Crystal; Space group; Case; Theory; net spin magnetic moment per cell [μ_B]; Largest atomic spin magnetic moment [μ_B]; Largest single-atom μ_orb (magnitude) [μ_B]
theta-Al2O3; C2/m; Re substituting for Al (4-fold site), 12.5% Re; PBEsol+SOC; 1.929; 1.538; 0.014